Computed values

La4CoPt (C2/c) was studied in r²SCAN, where its mean Bader atomic volume of lanthanum equals 27.8 Å^3, its mean Bader atomic volume of cobalt equals 29.0 Å^3 and its mean Bader atomic volume of platinum equals 38.1 Å^3.

YAg2Sn2 (I4/mmm) was studied in r²SCAN, where its electric field gradient (EFG) Vzz at yttrium nuclei equals 3.57 ×10²¹ V/m², its quadrupole asymmetry parameter for yttrium equals 0.00, its electric field gradient (EFG) Vzz at silver nuclei equals -2.06 ×10²¹ V/m², its quadrupole asymmetry parameter for silver equals 0.00, its electric field gradient (EFG) Vzz at tin nuclei equals 8.87 ×10²¹ V/m² and its quadrupole asymmetry parameter for tin equals 0.00.

TiNbCo4 (F-43m) was studied in r²SCAN, where its modulus of rigidity (G) equals 79.1 GPa, its elastic modulus equals 209 GPa, its Poisson's ratio ν equals 0.32, its D_calc equals 8.23 g/cm³, its hydrostatic bulk modulus equals 197 GPa and its Ranganathan–Ostoja-Starzewski anisotropy index equals 0.88.

NiRuRh6 (P4/mmm) was studied in r²SCAN, where its ρλ product along the least favorable axis equals 8.22 ×10⁻¹⁶ Ω m².

Within r²SCAN, Y3Ni8Rh (R-3m) is found to have a mean atomic volume of 14.5 Å^3/atom.

Y4Al4O11 (Pm) was studied in r2SCAN with spin–orbit coupling, where its spin splitting of the valence band equals 0.00 meV, its CB spin splitting equals 14 meV and its conduction band spin splitting parameter αc equals 0.10 eV Å.

Within r²SCAN, CsF4 (P21/c) is found to have an average electron effective mass of 23.00 mₑ.

Fe2Pd5Pt (Pbam) was studied in r²SCAN, where its mean atomic volume equals 14.4 Å^3/atom.

Within r2SCAN+rVV10, Rb2AcUTe4 (P2/m) is found to have an electric field gradient (EFG) Vzz at actinium nuclei of 5.60 ×10²¹ V/m² and a quadrupole asymmetry parameter for actinium of 0.45.

La3Ir2Ge4 (C2/m) was studied in r²SCAN, where its reflectivity at 450 nm equals 43 %, its reflectivity at 550 nm equals 46 %, its reflectivity at 633 nm equals 50 % and its reflectivity at 650 nm equals 49 %.

Ti2PtAl3 (Cmmm) was studied in r²SCAN, where its dNN(Pt–Al) equals 2.72 Å and its dNN(Ti–Al) equals 2.76 Å.

Within r2SCAN shifted to the HSE06 gap, AgPuMo2O8 (I-4) is found to have a RI (long-wavelength limit) of 2.27, a clamped-ion dielectric permittivity ε(∞) of 5.17, an optical constant n at 589 nm of 2.42, a long-wavelength birefringence of 0.079, a 589 nm birefringence of 0.100 and a lowest photon energy with direct absorption coefficient α_dir ≥ 1 μm⁻¹ of 2.34 eV.